Computed values

Crystal & Symmetry & Case & Theory & Result \\
\hline
tetragonal BaH₅O₃Cl & P4/nmm & - & SCAN0 & computed widest gap near the Fermi level 7.758 eV; computed gap between filled and empty levels 7.758 eV \\
tetragonal FeGa₃ & P4₂/mnm & In dopant on a Ga site (In_Ga) (3-fold site), 1 in 24 & PBE0 & computed widest gap near the Fermi level 1.565 eV; computed gap between filled and empty levels 1.565 eV \\
trigonal TlMnAsI₆ & P312 & - & DD-r²SCANH & computed widest gap near the Fermi level 2.540 eV; computed gap between filled and empty levels 2.540 eV; largest spin moment on one atom 4.641 μB \\
MgCd4Zn2Te7 & Imm2 & - & DFT-HSE06 & computed widest gap near the Fermi level 1.796 eV; computed gap between filled and empty levels 1.796 eV \\
gamma-Ge₃N₄ & - & Ta dopant on a Ge site (Ta_Ge) (4-fold site), 1 in 12 & DFT-HSE06 & computed widest gap near the Fermi level 2.886 eV \\
Na6OTe2 & P-3m1 & neutral O interstitial, 27-atom cell & RS-DDH & computed widest gap near the Fermi level 3.019 eV; computed gap between filled and empty levels 3.019 eV \\
stannite-type Cu₂HgSnTe₄ & - & - & DFT-HSE06 & computed widest gap near the Fermi level 0.331 eV; computed gap between filled and empty levels 0.331 eV \\
tetragonal ordered Mg₀.₄Cd₀.₆Se₀.₄Te₀.₆ & I4̄m2 & - & DFT-HSE06 & computed widest gap near the Fermi level 1.967 eV; computed gap between filled and empty levels 1.967 eV \\